First-principles data

## bare amorphous HfO2 surface, bis(ethylcyclopentadienyl)ruthenium adsorbed, 1.19 nm² surface unit cell
transition-state theory on HSE06-D3(BJ)//r2SCAN+rVV10 results
remark: not checked against measurements; crowded by its periodic images; one patch of a glass that a learned potential made
Arrhenius activation energy of molecular desorption (250 °C): 1.57 eV
log10 of the rate constant of molecular desorption in s⁻¹ (150 °C): -1.1
log10 of the rate constant of molecular desorption in s⁻¹ (250 °C): 2.4
log10 of the rate constant of molecular desorption in s⁻¹ (350 °C): 4.9
log10 of the rate constant of molecular desorption in s⁻¹ (450 °C): 6.6

## non-crystalline SiO2 with 4.1 surface OH groups per square nanometer, bis(ethylcyclopentadienyl)ruthenium adsorbed on a full inhibitor layer of (dimethylamino)dimethyl(3,3,3-trifluoropropyl)silane (bound by SiMe2(C2H4CF3)(NMe2) + H* → SiC5H10F3* + C2H7N; 2.1 per nm²), 1.45 nm² surface unit cell
transition-state theory on HSE06-D3(BJ)//r2SCAN+rVV10 results
remark: not checked against measurements; one patch of a glass that a learned potential made; the slab has a lower form; with estimated vibrations
Arrhenius activation energy of molecular desorption (250 °C): 0.62 eV
log10 of the rate constant of molecular desorption in s⁻¹ (150 °C): 10.9
log10 of the rate constant of molecular desorption in s⁻¹ (250 °C): 12.3

## bare TiN(100), RuO4 adsorbed on a full inhibitor layer of butanoic acid (bound by nPrCOOH → C4H7O2* + ½ H2; 5.6 per nm²), 1.78 nm² cell
transition-state theory on optB88-vdW//r2SCAN+rVV10 results
remark: not checked against measurements; each molecule is taken to wait as the bound ion; the adsorbed precursor is ionized, so this holds only at about one per cell; with estimated vibrations
Arrhenius activation energy of molecular desorption (250 °C): 1.10 eV
log10 of the rate constant of molecular desorption in s⁻¹ (150 °C): 2.3
log10 of the rate constant of molecular desorption in s⁻¹ (250 °C): 4.8
log10 of the rate constant of molecular desorption in s⁻¹ (350 °C): 6.5